Computed values

Q: What does HSE06 give for Y at the Al position in alpha-Al2O3 [R-3c] (charge +1, spin 1/2, about C1 symmetry, nucleus: Al with 5 O at 1.79 to 2.00 Å, 2.34 Å from the atom with the most spin) (remark: the isotropic part lacks core polarization)?
A: The isotropic ²⁷Al HFCC is -16.4 MHz and the axial part b of the aluminum-27 hyperfine interaction (A∥ = A_iso + 2b) is 0.34 MHz.

Task: estimate the PBEsol on HSE06 geometries result for P on Al's site in wurtzite AlN [P63mc] (charge -3, spin 1/2, about C1 symmetry, nucleus: Al with 4 N at 1.86 to 1.96 Å and 1 P at 2.43 Å, 2.43 Å from the atom with the most spin) (remark: this charge is never the stable one; the isotropic part lacks core polarization).
Answer: isotropic ²⁷Al HFCC 41.7 MHz and axial part b of the aluminum-27 hyperfine interaction (A∥ = A_iso + 2b) 8.44 MHz